{"formula": "CuLaH4", "sg": "No. 11", "xc": "r²SCAN", "ε_1 at 633 nm": 3.8, "imaginary part of the dielectric function at 633 nm": 12}
{"formula": "Li4(O2)9", "sg": "P21/c", "xc": "r2SCAN shifted to the HSE06 gap", "calculated onset energy in excess of the band gap E_g [eV]": 0.11, "photon energy at which the direct absorption coefficient reaches 10 μm⁻¹ [eV]": 1.07, "linear absorption coefficient (direct transitions, 589 nm) [per μm]": 17, "maximum theoretical PV efficiency for a 0.5-micrometer-thick absorber (direct absorption only) [%]": 25.3}
{"formula": "RhKHF6", "sg": "No. 1", "xc": "r²SCAN", "energy above the hull (EAH) [meV/atom]": 29, "cohesive energy of the solid [eV per atom]": 3.59, "density [g/cm^3]": 3.50}
{"formula": "Cu2BaSiS4", "sg": "No. 23", "xc": "r²SCAN", "density [g/cm^3]": 3.91}
{"formula": "Ga4Nb2Hf", "sg": "No. 139", "xc": "r²SCAN", "mean atoms-in-molecules (AIM) basin volume for Hf [Å^3]": 16.2, "mean atoms-in-molecules (AIM) basin volume for Nb [Å^3]": 15.7, "mean atoms-in-molecules (AIM) basin volume for Ga [Å^3]": 17.7}
{"formula": "YCu2Au4", "sg": "I4/mmm", "xc": "r²SCAN", "mean atoms-in-molecules (AIM) basin volume for Y [Å^3]": 14.4, "mean atoms-in-molecules (AIM) basin volume for Cu [Å^3]": 12.3, "mean atoms-in-molecules (AIM) basin volume for Au [Å^3]": 21.0}
{"formula": "Pd3Ge", "sg": "No. 62", "xc": "r²SCAN", "free-carrier plasma frequency [eV]": 2.46, "√⟨v_F²⟩ [×10⁵ m/s]": 4.40, "electrical resistivity times electron MFP [×10⁻¹⁶ Ω m²]": 37.8, "smallest principal plasma frequency [eV]": 2.35, "Drude plasma energy (maximum over directions) [eV]": 2.54, "ρλ product along the best axis [×10⁻¹⁶ Ω m²]": 35.5}
{"formula": "Zn2AgMgSr", "sg": "No. 44", "xc": "r²SCAN", "shear modulus G [GPa]": 18.0, "tensile modulus [GPa]": 48.1, "Poisson's ratio": 0.33, "density [g/cm^3]": 5.20, "bulk modulus under hydrostatic loading [GPa]": 47.9, "elastic anisotropy (universal index)": 0.69}
{"formula": "AlMn5Zr", "sg": "No. 62", "xc": "r²SCAN", "N(E_F) [per eV per atom]": 0.53}
{"formula": "Al2Fe3Si", "sg": "No. 164", "xc": "r²SCAN", "occupation n_3d per Fe atom": 7.1, "centroid of the occupied Fe 3d PDOS (E_F = 0) [eV]": -1.76, "occupation n_3p per Al atom": 2.3, "centroid of the occupied Al 3p PDOS (E_F = 0) [eV]": -4.42, "occupation n_3p per Si atom": 2.9, "centroid of the occupied Si 3p PDOS (E_F = 0) [eV]": -4.74}
{"formula": "VPO4Cl", "sg": "No. 15", "xc": "r2SCAN+U", "average QTAIM charge of V [e]": 2.24, "average QTAIM charge of P [e]": 3.90, "average QTAIM charge of O [e]": -1.41, "average QTAIM charge of Cl [e]": -0.51}
{"formula": "NaGaC2O6", "sg": "No. 148", "xc": "r2SCAN shifted to the HSE06 gap", "photon energy at which the direct absorption coefficient reaches 1 μm⁻¹ [eV]": 6.77, "calculated onset energy in excess of the band gap E_g [eV]": 0.85, "photon energy at which the direct absorption coefficient reaches 10 μm⁻¹ [eV]": 6.95, "linear absorption coefficient (direct transitions, 589 nm) [per μm]": 0.00, "maximum theoretical PV efficiency for a 0.5-micrometer-thick absorber (direct absorption only) [%]": 0.0}
{"formula": "Ba2ZnS3", "sg": "Pnma", "xc": "r2SCAN+rVV10", "band-gap shift per unit pressure [meV/GPa]": -37.4, "calculated band-gap deformation potential dE_g/d ln V [eV]": 1.81, "calculated hydrostatic deformation potential of the lowest direct gap (dE/d ln V) [eV]": 1.81, "bulk modulus under hydrostatic loading [GPa]": 48.5}
{"formula": "InCu2SeS2", "sg": "No. 9", "xc": "r²SCAN", "shear modulus G [GPa]": 23.2, "tensile modulus [GPa]": 63.0, "Poisson's ratio": 0.36, "density [g/cm^3]": 5.11, "bulk modulus under hydrostatic loading [GPa]": 74.0, "elastic anisotropy (universal index)": 1.1}
{"formula": "MnFe3Cr2P6O24", "sg": "No. 1", "xc": "HSE06", "calculated E_g [eV]": 2.95}
{"formula": "Mg4CdS5", "sg": "I-4m2", "xc": "r²SCAN", "density of states effective mass for electrons [m₀]": 0.29, "effective density of states in the conduction band at 300 K [cm⁻³]": 4e+18, "splitting between the lowest and second-lowest conduction bands [eV]": 0.85, "effective mass (holes) [m₀]": 1.8, "hole DOS effective mass [m₀]": 4.8, "hole effective density of states (Nv) at 300 K [cm⁻³]": 2.6e+20}